{"compound": "solute F atom at the [11̄0] symmetric tilt CSL boundary Σ27(115) in fcc Cu", "system": "substituting for Cu 1.0 Å from the boundary plane, one solute atom per 1.00 nm²", "method": "r²SCAN", "remark": "this method missed its lab check", "segregation energy from substitutional solution in bulk copper (negative when the solute is bound) [eV]": -0.32}